Calculated properties

Within DFT (r2SCAN), hexagonal WC (P-6m2) (+2.4% uniaxial strain along [1-100]) is found to have an average Poisson strain of -0.483 %.
tetragonal AlB4N5 (I-4, tetragonal) (uniaxial strain ε = -3% along [001]) was studied in hybrid DFT (HSE06), where its average Poisson strain equals 0.793 %.
tetragonal Co2Pt3Ni2 (I4mm, tetragonal) (uniaxial strain ε = -1.2% along [110]) was studied in DFT (r2SCAN), where its average Poisson strain equals 0.473 %.
rhombohedral In7P2As3Sb2 (R3m, rhombohedral) (uniaxial strain ε = +1% along [0001]) was studied in DFT (r2SCAN), where its average Poisson strain equals -0.226 %.
beta-Ta2N (uniaxial strain ε = -2.4% along [1-100]) was studied in DFT (r2SCAN), where its average Poisson strain equals 0.741 %.
tetragonal CsIn3 (I-4m2, tetragonal) (uniaxial strain ε = -0.5% along [001]) was studied in hybrid DFT (HSE06), where its average Poisson strain equals 0.081 %.
Within DFT (r2SCAN), rhombohedral HfZr4CN4 (R3m, rhombohedral) (uniaxial strain ε = +0.5% along [1-100]) is found to have an average Poisson strain of -0.130 %.
ilmenite-type ZnTiO3 (R-3, rhombohedral) (uniaxial strain ε = -0.5% along [0001]) was studied in hybrid DFT (HSE06), where its average Poisson strain equals 0.099 %.
Within hybrid DFT (HSE06), scheelite-type YVO4 (uniaxial strain ε = -3% along [001]) is found to have an average Poisson strain of 0.850 %.
Within DFT (PBEsol), rhombohedral CoNi4 (R-3m, rhombohedral) (uniaxial strain ε = +2.4% along [0001]) is found to have an average Poisson strain of -0.475 %.
RhAu8 (I4/mmm) (-1.5% uniaxial strain along [001]) was studied in DFT (r2SCAN), where its average Poisson strain equals 0.722 %.
Within DFT (PBEsol), tetragonal EuCuSF (P4/nmm, tetragonal) (uniaxial strain ε = +1% along [001]) is found to have an average Poisson strain of -0.316 %.
Within DFT (r2SCAN), tetragonal Ag4Cu3Al (I4/mmm, tetragonal) (uniaxial strain ε = +1.2% along [001]) is found to have an average Poisson strain of -0.465 %.
cinnabar-type HgTe (uniaxial strain ε = -3.6% along [0001]) was studied in hybrid DFT (HSE06), where its average Poisson strain equals 1.229 %.
tetragonal Mn2AgAl3 (P4/mmm, tetragonal) (uniaxial strain ε = -1.5% along [001]) was studied in DFT (PBEsol), where its average Poisson strain equals 0.539 %.
Within DFT (r2SCAN), Pt2Al3 (P-3m1) (+2% uniaxial strain along [11-20]) is found to have an average Poisson strain of -0.530 %.
MgCd4S4Te (R3m) (+1.2% uniaxial strain along [0001]) was studied in hybrid DFT (HSE06), where its average Poisson strain equals -0.345 %.
Within hybrid DFT (HSE06), tetragonal Na3GaI4 (I4/mmm, tetragonal) (uniaxial strain ε = -3% along [110]) is found to have an average Poisson strain of 0.741 %.
Mg4Sc5Ni (P4/mmm) (+1% uniaxial strain along [001]) was studied in DFT (r2SCAN), where its average Poisson strain equals -0.341 %.
tetragonal Nb3Te2 (I4/mmm, tetragonal) (uniaxial strain ε = +0.75% along [110]) was studied in r2SCAN+D3(BJ), where its average Poisson strain equals -0.180 %.
Within rev-vdW-DF2, 1T-VTe2 (P-3m1) (+0.5% uniaxial strain along [0001]) is found to have an average Poisson strain of -0.114 %.
In2AlSb3 (I4/mmm) (-1.5% uniaxial strain along [110]) was studied in DFT (r2SCAN), where its average Poisson strain equals 0.327 %.
RhPdAs (P-62m) (+1% uniaxial strain along [0001]) was studied in DFT (r2SCAN), where its average Poisson strain equals -0.327 %.
CdBi2S4 (R-3m) (+1.5% uniaxial strain along [1-100]) was studied in HSE06+D3, where its average Poisson strain equals -0.476 %.